Computed values

Calculations on the (001) surface of orthorhombic MnOs (space group Pmma) with r2SCAN yield a work function of 4.4 eV. Calculations on the (10-17) surface of Sc2Ti2N3 (space group R-3m) with r2SCAN yield a work function of 3.2 eV. With r2SCAN, we obtain for the (100) surface of TaGe (space group P213) a work function of 4.2 eV.